First-principles data

| Compound | Case | Method | Bond length N-N [Å] | Height above the adsorbate-free surface's top heavy atom [Å] |
|---|---|---|---|---|
| clean monoclinic HfO$_2$($\bar{1}$11) surface | N atom (bonded to N) of intact adsorbed N2O, at a coverage of 0.76/nm² | r2SCAN+rVV10 | 1.12 | 2.5 |